Calculated properties

HSE06 ΔSCF on r2SCAN+rVV10 geometries run on hydroxylated wurtzite ZnO(0001) with a bridging OH density of 5.6 × 10¹⁴ cm⁻², surface Zn atom (bonded to 3 O, and to O of the adsorbate; 1.2 Å below the adsorbate-free surface's top heavy atom) beside reacted H2O2 (split into HO2 (on Zn) and H (on O)), areal coverage of 0.92 per square nanometer (remark: the slab has an unscreened polarization field; the slab's own field lowers the top's lines by roughly 0.2 eV against the substrate's; other products may be lower) finished: Zn 2p3/2 binding energy shift relative to the substrate peak = 0.17 eV